According to DFT-HSE06, Si₂CN₄ in P6₃/m, no. 176 has a calculated band gap E_g of 3.73 eV.
According to r²SCAN+rVV10, GaHfNI in Cmcm, no. 63 has a spectral width of the transparent region above the lowest plasmon frequency of 0.00 eV, a width of the hyperbolic energy window of 1.50 eV, a chroma √(a*² + b*²) of 26, a CIELAB L* of 68, a color coordinate a* of 4 and a colour coordinate b* of 26.